Simulation summary

formula, symmetry, system, theory, remark, result, measured
FeN, -, "(110)-oriented slab, about 9 Å thick, with aluminum in place of the outermost iron", DFT-PBE, -, density of states within about 0.2 eV of the Fermi level 0.409 states/eV per atom, -
TiNbSi4, Amm2, "(010) surface, 5.3 Å film", DFT-PBE, -, density of states within about 0.2 eV of the Fermi level 0.654 states/eV per atom, -
CuAu-type BiNa, -, "(110) surface plane, 14.4 Å thick film", DFT-PBEsol, -, density of states within about 0.2 eV of the Fermi level 0.457 states/eV per atom, -
AlCuNi, P3m1, "(11-20) surface plane, 5.3 Å thick film", DFT-PBEsol, -, density of states within about 0.2 eV of the Fermi level 0.588 states/eV per atom, -
Zr2CN, P4/mmm, "(110) surface plane, 9.2 Å thick film", DFT-PBEsol, -, density of states within about 0.2 eV of the Fermi level 0.206 states/eV per atom, -
AgLi, -, "(110)-oriented slab, about 11 Å thick, with zinc in place of the outermost lithium", DFT (r2SCAN), -, density of states within about 0.2 eV of the Fermi level 0.339 states/eV per atom, -
RuCoNiCu, I-4m2, "(100) surface, 5.3 Å film", DFT (LDA), -, density of states within about 0.2 eV of the Fermi level 1.859 states/eV per atom, -
In2PSb, -, "(11-20)-oriented slab, film thickness ~8 Å, plane indexed on the ordered lattice", DFT-PBEsol, -, density of states within about 0.2 eV of the Fermi level 0.386 states/eV per atom, -
NiCoSi4, R-3m, "(11-20) surface plane, 5.7 Å thick film", DFT-PBE, doubtful, density of states within about 0.2 eV of the Fermi level 0.584 states/eV per atom, -
Ti2Hf, C2/m, -, DFT (r2SCAN), -, density of states within about 0.2 eV of the Fermi level 1.444 states/eV per atom, -
Li3InGa, R3m, "(11-20) surface, 4.5 Å film", DFT-PBEsol, -, density of states within about 0.2 eV of the Fermi level 0.343 states/eV per atom, -
bcc Fe, Im-3m, -, WC, -, density of states within about 0.2 eV of the Fermi level 0.950 states/eV per atom; mean Fermi velocity 4.161 10⁵ m/s; spin polarisation near the Fermi level 44.95 %; largest spin moment on one atom 2.142 μB, "ordered moment 2.2 μB (for Fe, polarized neutron diffraction)"
Ta3B2, -, "(100) film, about 9 Å thick, with V for the outermost Ta", DFT-PBEsol, -, density of states within about 0.2 eV of the Fermi level 0.644 states/eV per atom, -
V5S4, I4/m, -, DFT (r2SCAN), -, density of states within about 0.2 eV of the Fermi level 0.557 states/eV per atom, -
MoWGe2Si2, Cmmm, "(010) surface plane, 8.1 Å thick film", DFT-PBE, -, density of states within about 0.2 eV of the Fermi level 0.446 states/eV per atom, -
Sn2AuNi, P-3m1, "(11-20) surface plane, 12.5 Å thick film", DFT-PBEsol, -, density of states within about 0.2 eV of the Fermi level 0.606 states/eV per atom, -
Co, -, "(0001) film, about 8 Å thick, with Ir for the outermost Co", DFT-PBE, -, density of states within about 0.2 eV of the Fermi level 1.098 states/eV per atom; spin polarisation near the Fermi level -9.05 %; largest spin moment on one atom 1.709 μB, -
Y3Ag2, P4/mbm, "(100) surface, 12.5 Å film", RPBE, -, density of states within about 0.2 eV of the Fermi level 1.156 states/eV per atom, -
NaCl-type InAs, -, "(001) surface plane, 17.3 Å thick film", DFT (LDA), -, density of states within about 0.2 eV of the Fermi level 0.615 states/eV per atom, -
C49-TiSi2, -, "(001) surface plane, 7.1 Å thick film", DFT-PBE, -, density of states within about 0.2 eV of the Fermi level 0.451 states/eV per atom, -
ZrCrN2, P4/mmm, "(110) surface plane, 6.6 Å thick film", DFT-PBEsol, -, density of states within about 0.2 eV of the Fermi level 0.299 states/eV per atom; spin polarisation near the Fermi level 21.69 %; largest spin moment on one atom 2.523 μB, -
Heusler MnCo2Si, -, "(110) surface plane, 7.8 Å thick film", DFT (LDA), doubtful, density of states within about 0.2 eV of the Fermi level 0.723 states/eV per atom; spin polarisation near the Fermi level 24.89 %, -
4H-Ag, P63/mmc, "(0001) surface, 11.9 Å film", SCC-DFTB (tight binding), -, density of states within about 0.2 eV of the Fermi level 0.352 states/eV per atom, -
MgLa3, -, "(111)-oriented slab, about 9 Å thick, with titanium in place of the outermost lanthanum", DFT-PBEsol, -, density of states within about 0.2 eV of the Fermi level 1.411 states/eV per atom; spin polarisation near the Fermi level 1.08 %; largest spin moment on one atom 0.829 μB, -
Nb2W5, C2/m, "(001) surface, 5.2 Å film", DFT-PBE, -, density of states within about 0.2 eV of the Fermi level 1.067 states/eV per atom, -
2H-TaS2, -, "isolated sheet, layer count 2", PW91, -, density of states within about 0.2 eV of the Fermi level 0.745 states/eV per atom, -
AlCoNi, F-43m, -, DFT-PBE, -, density of states within about 0.2 eV of the Fermi level 1.564 states/eV per atom; mean Fermi velocity 1.669 10⁵ m/s; spin polarisation near the Fermi level -65.87 %; largest spin moment on one atom 0.736 μB, -
AgMg, R-3m, "(10-10) surface plane, 4.3 Å thick film", DFT-PBEsol, -, density of states within about 0.2 eV of the Fermi level 0.466 states/eV per atom, -
VSe2, P-3m1, "isolated sheet, layer count 3", DFT (LDA), -, density of states within about 0.2 eV of the Fermi level 0.771 states/eV per atom; largest spin moment on one atom 0.000 μB, -
SnNi3, Pmmn, "(100) surface plane, 6.4 Å thick film", DFT-PBE, doubtful, density of states within about 0.2 eV of the Fermi level 1.222 states/eV per atom, -
Ta2Nb4C3, C2/m, -, AM05, -, density of states within about 0.2 eV of the Fermi level 0.345 states/eV per atom, -
TiP, P63/mmc, "(11-20) surface, 3.5 Å film", DFT (LDA), -, density of states within about 0.2 eV of the Fermi level 0.584 states/eV per atom, -